Simulation summary

crystal  system  theory  remark  result
non-crystalline SiCN hydrogenated to 39 at.% H (cell formula Si36N22C28H54)  reaction Si-H + HCl → Si-Cl + H2 of one molecule with one Si-H bond, attack at Si bearing 1 H, 2 N and 1 C, leaving H attached to 1 Si, at one 1.5 Å bond selected for a low-energy TS  transition-state theory on r²SCAN+rVV10  not checked against measurements; the glass is a bond-switching model; no tunnelling or back reaction  log10 of the frequency factor in s⁻¹ at 900 °C, zero-point term included 13.9
porous organosilicate glass (SiCOH) with two methyl groups to three Si (modelled as Si27C18O45H54)  reaction Si-CH3 + HCl → Si-Cl + CH4 of one molecule with one Si-CH3 bond, at one 1.84 Å bond picked for a low product, with the attacked Si bonded to 3 O and 1 C, and the leaving C to 3 H and 1 Si at angles of 110°, 111° and 111° to the bond  transition-state theory on r²SCAN+rVV10  not checked against measurements; the glass is a bond-switching model; no tunnelling or back reaction  log10 of the frequency factor in s⁻¹ at 900 °C, zero-point term included 12.0
silicon-rich hydrogenated amorphous silicon nitride (SiN:H) with 13% H (modelled as Si52N56H16)  reaction Si-N + H2 → Si-H + H-N of one molecule with one Si-N bond, at one 1.85 Å bond picked for a low transition state, with the attacked Si bonded to 4 N, and the leaving N to 3 Si at angles of 110° and 131° to the bond  transition-state theory on r²SCAN+rVV10  not checked against measurements; the glass is a bond-switching model; no tunnelling or back reaction  log10 of the frequency factor in s⁻¹ at 900 °C, zero-point term included 10.4
BPSG oxide with atomic ratios B/Si = 3/14 and P/Si = 2/14 (simulation cell Si28B6P4O75)  reaction P=O + NH3 → P(NH2)-OH of one molecule with one P=O bond, at one 1.46 Å bond picked for a low product, with the attacked P bonded to 4 O, and the double bond's O to 1 P  transition-state theory on r²SCAN+rVV10  not checked against measurements; the glass is a bond-switching model; other bonds change too; includes the molecule's move from another atom, where it may react more easily; no tunnelling or back reaction  log10 of the frequency factor in s⁻¹ at 25 °C, zero-point term included 15.8; common logarithm of the rate constant in s⁻¹ at T = 400 °C, given a molecule neighboring the bond -11.2; log10 of the frequency factor in s⁻¹ at 400 °C, zero-point term included 14.5; common logarithm of the rate constant in s⁻¹ at T = 900 °C, given a molecule neighboring the bond -0.6; log10 of the frequency factor in s⁻¹ at 900 °C, zero-point term included 14.1
non-crystalline SiCN hydrogenated to 21 at.% H (cell formula Si46N32C26H28)  reaction Si-H + H2O → Si-OH + H2 of one molecule with one Si-H bond, one typical bond, r(Si–H) = 1.49 Å, CN(attacked Si) = 1 H + 1 N + 2 C, CN(leaving H) = 1 Si  transition-state theory on r²SCAN+rVV10  not checked against measurements; the glass is a bond-switching model; other bonds change too; no tunnelling or back reaction  log10 of the frequency factor in s⁻¹ at 25 °C, zero-point term included 14.9; log10 of the frequency factor in s⁻¹ at 400 °C, zero-point term included 13.8; log10 of the frequency factor in s⁻¹ at 900 °C, zero-point term included 13.5
amorphous Si40O70 cell representing SiOₓ at x = 1.75  reaction Si-O + H2O → Si-OH + H-O of one molecule with one Si-O bond, at a typical Si–O–Si linkage of 125°, breaking bond 1.62 Å, target Si bonded to 4 O, leaving O to 2 Si  transition-state theory on r²SCAN+rVV10  not checked against measurements; the glass is a bond-switching model; the highest of 2 saddles; no tunnelling or back reaction  log10 of the frequency factor in s⁻¹ at 900 °C, zero-point term included 11.4
amorphous TiO2  reaction Ti-O + H2O → Ti-OH + H-O of one molecule with one Ti-O bond, at one 2.02 Å bond picked as typical, with the attacked Ti bonded to 6 O, and the leaving O to 3 Ti at angles of 101° and 138° to the bond  transition-state theory on r²SCAN+rVV10  not checked against measurements; a learned potential made the glass; other bonds change too; includes the molecule's move from another atom, where it may react more easily; rough, as the saddle's unstable mode wasn't resolved; the attacked bond doesn't fully break; a higher saddle may lie on the way; no tunnelling or back reaction  log10 of the frequency factor in s⁻¹ at 25 °C, zero-point term included 13.0; log10 of the frequency factor in s⁻¹ at 400 °C, zero-point term included 13.0; log10 of the frequency factor in s⁻¹ at 900 °C, zero-point term included 12.9
a-Na2Si2O5  reaction Na-O + H2O → Na-OH + H-O of one molecule with one Na-O bond, at one 2.48 Å bond chosen for a low-lying TS, where the attacked Na has 4 O neighbors and the leaving O has 1 Si and 3 Na, at 96°, 120° and 121° to the bond  transition-state theory on r²SCAN+rVV10  not checked against measurements; a learned potential made the glass; other bonds change too; leaves out any barrier to the bond's final parting; no tunnelling or back reaction  log10 of the frequency factor in s⁻¹ at 25 °C, zero-point term included 13.0; log10 of the frequency factor in s⁻¹ at 400 °C, zero-point term included 13.1; log10 of the frequency factor in s⁻¹ at 900 °C, zero-point term included 13.2